Formula  Symmetry  Method  Shear modulus [GPa]  Young's modulus [GPa]  measured
rocksalt MnSe  -  r²SCAN  41  103  -
BeInAlTe4  I-4, #82  r²SCAN  22  54  -
AlTi2V2N3  P63/mmc  r²SCAN  153  370  -
BiSc3Te2  Cmcm, #63  r2SCAN+rVV10  40  100  -
WMn2B4  Immm, #71  PBEsol  216  529  -
Tm3B5O12  Pmna  PBEsol  120  301  -
Tm3Pt  Pnma, #62  r²SCAN  12  34  -
antifluorite Mg2Ge  -  r2SCAN+rVV10  50  116  shear modulus = 46.8 GPa (Voigt average from measured stiffnesses)
Na2SnS2  Pbcn, #60  r2SCAN+rVV10  10  26  -
Cu6Zn2Ge  Cmcm  r²SCAN  39  107  -
Cu5Ge  P-62m, #189  r²SCAN  41  114  -
double perovskite Ca2CoTaO6  -  r2SCAN+U  110  279  -
Ag2ZnSnTe3Se  Cm  PBEsol  15  41  -
SrTh2Te5  I4/mcm  r2SCAN+rVV10  22  57  -
Mn2InCr3Se8  R-3m, #166  PBEsol  26  69  -
ZnNi4O5  C2/m, #12  r2SCAN+U  100  258  -